| crystal | space group | system | method | WF [eV] |
|---|---|---|---|---|
| Hf2Nb2CN2 | Imm2 | (100) face, 8.8 Å slab | GGA-PBEsol | 3.24 |